{"compound": "InP", "space_group": "F-43m", "system": "perfect screw dislocation, Burgers vector 1/2⟨110⟩, line along ⟨110⟩, core structure: glide set, reconstructed with a double period, dipole array with cores 20 Å apart", "method": "dielectric-dependent r2SCAN hybrid on r2SCAN geometries", "remark": "the same calculation in HSE06 missed its lab check", "highest occupied electronic state referenced to the bulk valence band edge (bulk Eg = 1.5 eV) [eV]": 0.14, "energy of the lowest empty state with respect to the top of the bulk valence band, at a bulk energy gap of 1.5 eV [eV]": 1.39}